Calculated properties

Within rev-vdW-DF2, an ordered monolayer of the silanetriol C12H28O3Si (O-H* + R-Si(OH)3 → O-Si(OH)2R* + H2O, R = dodecyl) on α-quartz SiO2(0001) with 9.7 geminal silanols per nm² (remark: not checked against measurements; the silanes aren't cross-linked; a small difference, which magnifies errors; at one density or more, includes a rearrangement of the surface) is found to have a reaction energy ΔEr per molecule inserted into the monolayer (from 3.25 to 4.87 molecules/nm², negative if downhill) of -1.8 eV.
An H atom (neighbours Ga at 1.66 Å (which has 3 O), In at 1.98 Å (5 O); nearest O at 2.63 and 2.69 Å) at an O vacancy holding two H (charge 0; as two H on metals; the missing O was bonded to 2 In and 1 Ga; nearest metals Ga at 1.9 Å, In at 2.0 Å, In at 2.5 Å, Zn at 3.1 Å and Ga at 3.4 Å) in InGaZnO₄ (amorphous, quench rate = 3 K/ps) was studied in r2SCAN meta-GGA (remark: such values missed their lab check, which had only other elements; a learned potential made the glass), where its nuclear quadrupole coupling constant C_Q of ²H equals 0.068 MHz and its EFG asymmetry parameter η equals 0.32.
An F atom (bonded to C; F-C 1.35 Å; one of 3 alike) of intact adsorbed hexafluoroacetylacetone (enol) on bare Ru(0001) surface (coverage 0.99 per nm²) was studied in r2SCAN ΔSCF on r2SCAN+rVV10 geometries (remark: its lab check passed, but had no case like this), where its EB(F 1s) (EF = 0, calibrated to one experimental line) equals 687.16 eV.